Calculated properties

WTa$_3$STe$_7$ [Pm]; rev-vdW-DF2; density of states within about 0.4 eV of the Fermi level 0.520 states/eV per atom
cubic palladium diselenide, +2.4% uniaxial strain along [001]; LDA (VWN); density of states within about 0.4 eV of the Fermi level 0.555 states/eV per atom
Nb$_5$P$_6$ [P6$_3$/mcm]; DFT-PBEsol; density of states within about 0.4 eV of the Fermi level 0.451 states/eV per atom
TaNb$_3$O$_8$ [P2/m]; r2SCAN+D3(BJ)-ATM; density of states within about 0.4 eV of the Fermi level 0.405 states/eV per atom
antimony (Sb) [Pm$\bar{3}$m], started as R-3m; DFT (LDA) (remark: doubtful); density of states within about 0.4 eV of the Fermi level 0.483 states/eV per atom
CuSnAl$_4$O$_8$ [C2/m]; DFT-PBEsol; density of states within about 0.4 eV of the Fermi level 0.181 states/eV per atom
HfWO$_4$ [Pmn2$_1$]; DFT-r2SCAN; density of states within about 0.4 eV of the Fermi level 0.351 states/eV per atom
Ru$_3$O$_8$ [Cmmm]; PW91; density of states within about 0.4 eV of the Fermi level 0.547 states/eV per atom
TaNbN$_2$ [P$\bar{6}$], +3% biaxial strain in the (0001) plane; DFT-PBE; density of states within about 0.4 eV of the Fermi level 0.134 states/eV per atom
PtPd$_2$ [Cmcm]; DFT-PBE (remark: doubtful); density of states within about 0.4 eV of the Fermi level 1.597 states/eV per atom
WMo2VS8 [Imm2], +1.5% shear strain between [001] and [010]; GFN1-xTB (tight binding) (remark: doubtful: it relaxed to a cell whose proportions differ from the given one's by over 8%); density of states within about 0.4 eV of the Fermi level 0.393 states/eV per atom; energy relative to the unstrained cell 0.062 meV/atom; shear stress 0.072 GPa
VW2N3 [R32], +1.2% biaxial strain in the (0001) plane; DFT (LDA); density of states within about 0.4 eV of the Fermi level 0.500 states/eV per atom; energy relative to the unstrained cell 6.396 meV/atom; mean in-plane stress, positive in tension 9.138 GPa